{"compound": "MnZrO3", "space_group": "R3c", "system": "neutral Zr-on-Mn antisite, 40-atom cell", "method": "DFT (r2SCAN)", "net spin moment of the cell [μB]": 3, "largest spin moment on one atom [μB]": 4.457}
{"compound": "Ga3Al5As7Sb", "space_group": "Cm", "system": "neutral Al-on-As antisite (site 6 of 7), supercell size: 32 atoms", "method": "HLE17", "remark": "doubtful: the moment doesn't fit the electron count, so bands are partly filled on this k-mesh", "net spin moment of the cell [μB]": 1.333, "largest spin moment on one atom [μB]": 0.128}
{"compound": "In3N2P", "space_group": "R3", "system": "Pb on the In site (site 3 of 4), on 1 of 12 sublattice sites", "method": "mTASK", "net spin moment of the cell [μB]": 1, "largest spin moment on one atom [μB]": 0.203}
{"compound": "monoclinic WO3", "space_group": "P21/c", "system": "Sc substituting for W (site 1 of 2), 1 in 8", "method": "DFT (r2SCAN)", "remark": "doubtful", "net spin moment of the cell [μB]": 3}